{"compound": "intermetallic Hf2W3Al", "space_group": "R-3m, rhombohedral", "system": "(21-31) facet", "method": "r2SCAN", "surface energy σ [J/m2]": 2.78}
{"compound": "barium thorium titanium sulfide (Ba24Th7TiS56)", "space_group": "Amm2, orthorhombic", "method": "r²SCAN+rVV10", "density [g/cm³]": 4.58, "energy relative to competing phases [meV/atom]": 23, "cohesive energy [eV atom⁻¹]": 5.10}
{"compound": "cobalt copper germanide (CoCu4Ge)", "space_group": "P21/m, monoclinic", "system": "non-spin-polarized", "method": "r2SCAN", "density [g/cm³]": 9.20, "cohesive energy [eV atom⁻¹]": 3.96, "DOS at EF [per eV per atom]": 0.483}
{"compound": "SnNb12Si5C6", "space_group": "P-62m, hexagonal", "method": "r2SCAN", "theoretical energy gap [eV]": 0.00}
{"compound": "ordered In0.75Al0.25P", "space_group": "P-43m, cubic", "method": "derived from HSE06, and from the study of doping limits (r²SCAN, against HSE06's band edges)", "separation of the n-type and p-type Fermi-level pinning energies [eV]": 2.61}
{"compound": "tungsten nickel boride (WNiB)", "space_group": "P-62m, hexagonal", "method": "r2SCAN", "density [g/cm³]": 13.65, "energy relative to competing phases [meV/atom]": 108, "cohesive energy [eV atom⁻¹]": 6.55, "DOS at EF [per eV per atom]": 0.58}
{"compound": "cobalt gold selenide (Co2AuSe4)", "space_group": "Fd-3m, cubic", "method": "a learned potential, on slabs that it relaxed and DFT didn't", "weighted surface energy ⟨γ⟩ from the Wulff construction (slabs optimised with an ML potential, not with DFT) [J/m2]": 0.93, "Wulff area fraction of the main facet family from slabs relaxed with a machine-learning potential but not with DFT [%]": 59, "equilibrium morphology flatness from MLFF-optimised slabs without DFT re-optimisation": 1, "elongation of the Wulff polyhedron based on surface slabs relaxed by a machine-learned force field instead of DFT": 1, "Wulff particle sphericity Ψ (surface slabs relaxed by a machine-learning force field, not DFT)": 0.97}
{"compound": "silver hafnium titanium selenide (AgHfTi2Se6)", "space_group": "P-31m, trigonal", "system": "(0001) facet, slab: large", "method": "r2SCAN", "E_ads(F) from r2SCAN [eV]": 0.10}